Computed values

We ran scalar-relativistic LDA on an isolated Xe⁰–Xe⁰ atom pair (lowest electronic state found, head-on collision, by centre-of-mass energy) (remark: the same calculation in r2SCAN missed its lab check on noble gases' repulsion below 80 eV) and found that its minimum internuclear distance at a collision energy of 1 eV is 2.903 Å, its minimum internuclear distance at a collision energy of 3 eV is 2.572 Å, its minimum internuclear distance at a collision energy of 10 eV is 2.168 Å, its minimum internuclear distance at a collision energy of 30 eV is 1.780 Å, its minimum internuclear distance at a collision energy of 100 eV is 1.367 Å and its minimum internuclear distance at a collision energy of 300 eV is 1.042 Å.
When an isolated pair of neutral Y and Sb atoms (lowest electronic state found, head-on collision, by centre-of-mass energy) is calculated with scalar-relativistic LDA (remark: not checked against measurements), the minimum internuclear distance at a collision energy of 1000 eV is 0.698 Å and the minimum internuclear distance at a collision energy of 3000 eV is 0.4921 Å.
We ran scalar-relativistic ωB97M-V on an isolated pair of neutral Sr and Ag atoms (lowest electronic state found, head-on collision, by centre-of-mass energy) (remark: not checked against measurements) and found that its minimum internuclear distance at a collision energy of 1000 eV is 0.677 Å and its minimum internuclear distance at a collision energy of 3000 eV is 0.4777 Å.
We ran scalar-relativistic PBE0 on an isolated system of one neutral technetium atom and one neutral lanthanum atom (lowest electronic state found, head-on collision, by centre-of-mass energy) (remark: not checked against measurements) and found that its minimum internuclear distance at a collision energy of 1000 eV is 0.713 Å and its minimum internuclear distance at a collision energy of 3000 eV is 0.516 Å.
When an isolated system of one neutral fluorine atom and one neutral neon atom (lowest electronic state found, head-on collision, by centre-of-mass energy) is calculated with scalar-relativistic ωB97M-V (remark: not checked against measurements), the minimum internuclear distance at a collision energy of 1 eV is 1.665 Å, the minimum internuclear distance at a collision energy of 3 eV is 1.440 Å, the minimum internuclear distance at a collision energy of 10 eV is 1.191 Å, the minimum internuclear distance at a collision energy of 30 eV is 0.899 Å, the minimum internuclear distance at a collision energy of 100 eV is 0.645 Å and the minimum internuclear distance at a collision energy of 300 eV is 0.4657 Å.
When an isolated system of one neutral cobalt atom and one neutral palladium atom (lowest electronic state found, head-on collision, by centre-of-mass energy) is calculated with scalar-relativistic ωB97M-V (remark: not checked against measurements), the minimum internuclear distance at a collision energy of 1 eV is 1.825 Å, the minimum internuclear distance at a collision energy of 3 eV is 1.715 Å, the minimum internuclear distance at a collision energy of 10 eV is 1.519 Å, the minimum internuclear distance at a collision energy of 30 eV is 1.296 Å, the minimum internuclear distance at a collision energy of 100 eV is 1.040 Å and the minimum internuclear distance at a collision energy of 300 eV is 0.814 Å.
When an isolated La⁰–La⁰ atom pair (lowest electronic state found, head-on collision, by centre-of-mass energy) is calculated with scalar-relativistic Hartree-Fock (remark: not checked against measurements), the minimum internuclear distance at a collision energy of 1 eV is 2.459 Å, the minimum internuclear distance at a collision energy of 3 eV is 2.271 Å, the minimum internuclear distance at a collision energy of 10 eV is 1.987 Å, the minimum internuclear distance at a collision energy of 30 eV is 1.699 Å, the minimum internuclear distance at a collision energy of 100 eV is 1.369 Å and the minimum internuclear distance at a collision energy of 300 eV is 1.042 Å.
We ran scalar-relativistic Hartree-Fock on an isolated system of one neutral cobalt atom and one neutral bismuth atom (lowest electronic state found, head-on collision, by centre-of-mass energy) (remark: not checked against measurements) and found that its minimum internuclear distance at a collision energy of 1000 eV is 0.668 Å and its minimum internuclear distance at a collision energy of 3000 eV is 0.4891 Å.